DFT results

When Ni₃Pb in #139 is calculated with HISS+SOC, the electronic density of states near the Fermi level (within about 0.4 eV) is 0.381 states/eV per atom. We ran DFT-HSE06 on AlB2-type CaSi₂ and found that its electronic density of states near the Fermi level (within about 0.4 eV) is 0.421 states/eV per atom. We ran rVV10 on ordered Hf₁.₅Zr₀.₅NbN₃ in #187 and found that its electronic density of states near the Fermi level (within about 0.4 eV) is 0.358 states/eV per atom. When ordered Ta₄Al₀.₅Ga₀.₅Ge in #89 is calculated with DFT-r2SCAN, the electronic density of states near the Fermi level (within about 0.4 eV) is 0.543 states/eV per atom, the maximum phonon frequency at Γ (simulation cell) is 423.1 1/cm and the energy relative to the composition-weighted average of Ta₄AlGe and Ta₄GaGe in their I422 forms is -0.276 meV per atom.